{"formula": "Pd₅AgZn₄", "sg": "No. 123", "case": "neutral Zn vacancy (VZn) (site 2 of 2), cell size N_atoms = 40", "xc": "r²SCAN+SOC", "density of states N(E) averaged over approximately E_F ± 0.4 eV [states/eV per atom]": 0.255}